Calculated properties

r2SCAN run on orthorhombic Ag2Cu3 (space group Fmmm, orthorhombic) finished: lattice constant a = 3.907 Å, lattice constant b = 3.916 Å, lattice constant c = 18.12 Å, density = 9.737 g/cm³, mean distance to the nearest neighbour = 2.617 Å, mean distance from Cu to its 12 nearest neighbours = 2.680 Å
r2SCAN run on cubic CaLaAuCu (space group F-43m, cubic) finished: lattice constant a = 7.290 Å
r2SCAN run on cubic Ba4Pd3 (space group I-43d, cubic) finished: lattice constant a = 9.813 Å
r2SCAN run on Cr3Si-type Nb3Rh, Au_{Rh}, 12.5% Au doping finished: lattice constant a = 5.157 Å, mean distance from the doped site to its 12 nearest neighbours = 2.917 Å, change in volume per atom = 0.569 %
r2SCAN run on rhombohedral In7P3As4 (space group R3, rhombohedral), Se_{P}, 1 of 6 replaced finished: lattice constant a = 11.31 Å, lattice constant c = 10.56 Å, mean distance from the doped site to its 4 nearest neighbours = 2.749 Å, change in volume per atom = 2.264 %
r2SCAN run on monoclinic Sn2Si2Ge3 (space group Cm, monoclinic) finished: lattice constant a = 7.191 Å, lattice constant b = 4.151 Å, lattice constant c = 23.86 Å
r2SCAN run on trigonal RuNiSi (space group P3m1, trigonal), Pt_{Ru} (next to 5 Ni, 3 Ru and 6 Si), 8.33% Pt doping finished: lattice constant a = 4.019 Å, lattice constant c = 5.094 Å, mean distance from the doped site to its 14 nearest neighbours = 2.677 Å, change in volume per atom = 0.680 %
r2SCAN run on Zr3Ir2NiZnAl2 (space group Cm) finished: lattice constant a = 7.151 Å, lattice constant b = 12.25 Å, lattice constant c = 3.431 Å